Simulation summary

## C10H12N4O5Se [P1]
HSE06+D3 results
remark: doubtful: two programs disagree under rVV10
hole mass (harmonic mean over directions): 5.103 m_e

## ULa2O6 [P-3m1, #164]
PBEsol results
hole mass (harmonic mean over directions): 1.610 m_e
shear modulus (Hill average): 53.65 GPa
Young's modulus (Hill average): 143.2 GPa
elastic constant C11: 233.1 GPa
elastic constant C12: 141.8 GPa

## C2H6Cl5SeTa [Cmc21, #36]
LDA results
hole mass (harmonic mean over directions): 4.211 m_e

## skippenite (Bi2Se2Te) [R-3m], +2.4% uniaxial strain along [0001]
rev-vdW-DF2 results
remark: doubtful: two programs disagree under rev-vdW-DF2
hole mass (harmonic mean over directions): 0.234 m_e

## SnC2O4 (tin oxalate) [C2/c, #15], ε_biax = -1.5% in the (001) plane, all other strains zero
r²SCAN+rVV10 results
remark: doubtful
hole mass (harmonic mean over directions): 1.539 m_e

## Ba2SrTi3O9 [Amm2, #38], ε_biax = -4.5% in the (010) plane, all other strains zero
r2SCAN results
remark: doubtful
hole mass (harmonic mean over directions): 1.131 m_e

## SbAs3Se6 [P21/m], +1.6% uniaxial strain along [100], other dimensions held
rev-vdW-DF2 results
hole mass (harmonic mean over directions): 0.543 m_e
energy relative to the unstrained cell: 0.942 meV/atom
uniaxial stress, positive in tension: 0.803 GPa

## spinel trigermanium tetranitride, -0.8% (110) biaxial strain
r2SCAN results
remark: doubtful
hole mass (harmonic mean over directions): 0.900 m_e

## Bi2Se3 (dibismuth triselenide) [P31c, #159], ε_biax = +2% in the (10-10) plane, all other strains zero
PBEsol results
hole mass (harmonic mean over directions): 0.389 m_e
energy relative to the unstrained cell: 3.687 meV/atom
mean in-plane stress, positive in tension: 1.008 GPa
lab value: unstrained Bi2Se3 (R-3m): hole mass 0.125 m_e

## MgScNO [Pbcm, #57], at a pressure of 4.5 GPa
r2SCAN results
remark: doubtful
hole mass (harmonic mean over directions): 0.509 m_e

## C15H7Cl2N4O2 [P21/c, #14], at a pressure of 2 GPa
LDA results
hole mass (harmonic mean over directions): 0.862 m_e

## MgBeCd2Te4 [P3m1, #156], in the unit cell of MgBeZn2Te4
AM05 results
hole mass (harmonic mean over directions): 0.341 m_e

## C10H15N3O8 [P1, #1], at a pressure of 4 GPa
rVV10 results
remark: doubtful
hole mass (harmonic mean over directions): 5.526 m_e

## Zr3Pt2NiGe3 [P3m1, #156], ε_biax = +1% in the (11-20) plane, all other strains zero
r2SCAN results
hole mass (harmonic mean over directions): 0.469 m_e
energy relative to the unstrained cell: 4.043 meV/atom
mean in-plane stress, positive in tension: 3.381 GPa

## K2Ca2SbBi [P4mm, #99]
LDA results
hole mass (harmonic mean over directions): 2.458 m_e
shear modulus (Hill average): 9.71 GPa
Young's modulus (Hill average): 25.31 GPa
elastic constant C11: 39.66 GPa
elastic constant C12: 6.46 GPa

## β-cristobalite silicon(IV) oxide [I-42d, #122], [100], [001] shear strain component = +2.25%
r2SCAN results
remark: doubtful
hole mass (harmonic mean over directions): 3.168 m_e